## La4RuCu3 (Pmm2)
HSE results
E_form: -0.22 eV per atom

## ordered BaSi1.25Ge0.75 (R3)
MS0 results
remark: doubtful: it includes the strain energy of another functional's geometry
E_form: -0.36 eV per atom

## La2Ni3PdAu3 (Cm)
HSE results
E_form: -0.52 eV per atom

## Ni2ZnAl2 (P4/mbm)
HSE results
E_form: -0.52 eV per atom

## MgHg3S3Se (R3m)
WC results
remark: doubtful: it includes the strain energy of another functional's geometry
E_form: -0.55 eV per atom

## BaMgGe (P213)
SevenNet-l3i5 (machine-learned potential) results
E_form: -0.47 eV per atom

## YLuBiSbO8 (C2)
SevenNet-0 (machine-learned potential) results
E_form: -2.22 eV per atom

## YHfNi2Al4 (Amm2)
r²SCAN results
E_form: -0.64 eV per atom

## CsRbH2Cl4 (I422)
r²SCAN results
E_form: -1.45 eV per atom

## Hf2PtS3Se3 (Cm)
r2SCAN+D3(BJ) results
E_form: -1.24 eV per atom

## Y8FeSb3Te4 (R-3m)
r²SCAN results
E_form: -1.23 eV per atom

## ordered Sr0.5Ca0.5Ag (P4/mmm)
GGA-PBEsol results
E_form: -0.26 eV per atom